Calculated properties

- phosphosilicate glass (PSG) with P:Si = 1:8 (Si32P4O74 model), reaction Si-O + HCl → Si-Cl + H-O of one molecule with one Si-O bond, one typical bond, r = 1.62 Å, θ(Si–O–Si) = 141°, nearest neighbors of attacked Si: 4 O, of leaving O: 2 Si: r2SCAN+rVV10 (remark: the glass is a bond-switching model; other bonds change too) zero-point energy correction to the reaction energy (relative to the free gas and the empty glass) 0.11 eV
- H-atom loss on electron ionization of gaseous RhHCl2 (products: RhCl2⁺ + H + 2 e⁻): B2GP-PLYP-D3(BJ)//ωB97X-D3(BJ) (remark: not checked against measurements; a ground state's spin is unsure) thermochemical threshold at 0 K 12.23 eV
- aqueous cleavage of the Si-O bond of SiF3-OSi(CH3)3 (a cluster model of a silylated oxide or low-k film) by F⁻, 3 extra explicit H2O, [etchant] = 1 M, associative pathway: LC-ωPBE-D3(BJ)/SMD//B3LYP-D4 (remark: this method missed its lab check) ΔG(separated reactants → product complex) at 25 °C -1.2 kJ/mol
- Ge (Fd-3m), recoiling Ge atom, bonded to 4 Ge, 144-atom cell at 0 K, kicked about 3° off [100], 52° from pointing at a bonded neighbour, on a line that passes 1.9 Å from the Ge atom 1.5 Å ahead: r2SCAN molecular dynamics peak displacement of the struck atom (6.91 eV recoil) 1.67 Å, peak displacement of the struck atom (8.29 eV recoil) 2.36 Å, peak displacement of the struck atom (9.95 eV recoil) 3.05 Å, peak displacement of the struck atom (11.9 eV recoil) 3.45 Å, peak displacement of the struck atom (14.3 eV recoil) 3.79 Å, peak displacement of the struck atom (15.7 eV recoil) 4.37 Å